Computed values

With r²SCAN, we obtain for Ga2MnCr3 (P4/mmm, No. 123) a formation energy per atom of -0.06 eV/atom. With r2SCAN+rVV10, we obtain for MgPTe3 (C2/m, No. 12) a formation energy per atom of -0.38 eV/atom. With r2SCAN+rVV10, we obtain for Nb2HfC2 (Immm, No. 71) a formation energy per atom of -0.76 eV/atom. With r2SCAN+rVV10, we obtain for WCd15Hg8Se16S8 (P1, No. 1) a formation energy per atom of -0.47 eV/atom. Calculations on HfZr27Ti26C54 (P-1) with r²SCAN yield a formation energy per atom of -0.93 eV/atom. With r²SCAN, we obtain for Nb8HfB12 (Immm, No. 71) a formation energy per atom of -0.87 eV/atom. With r2SCAN+rVV10, we obtain for WNbS4 (Pmmn, No. 59) a formation energy per atom of -1.05 eV/atom. Calculations on Bi2Y3Se (P-3m1, No. 164) with r2SCAN+rVV10 yield a formation energy per atom of -1.42 eV/atom. With HSE06+D3, we obtain for magnesium orthotellurate (R-3, No. 148) a formation energy per atom of -2.28 eV/atom. With r²SCAN, we obtain for FeMo16W15 (F-43m, No. 216) a formation energy per atom of 0.02 eV/atom. With r²SCAN, we obtain for MoBi7Si8O28 (P1, No. 1) a formation energy per atom of -2.26 eV/atom. With r2SCANh, we obtain for Nb8Li3NaO22 (P1, No. 1) a formation energy per atom of -2.81 eV/atom.